HCOOH* dissociation to HCOO* + H* on CH₂CHCH₂/Mo(321) with 2.7 CH₂CHCH₂ species/nm², simulation cell of 1.11 nm² in the surface plane by harmonic transition-state theory on RPBE//rev-vdW-DF2 (remark: any barrier to entering the layer is left out) => log10 of the unblocked reaction probability per gas-surface encounter at 300 °C (no blocking by the layer) -2.4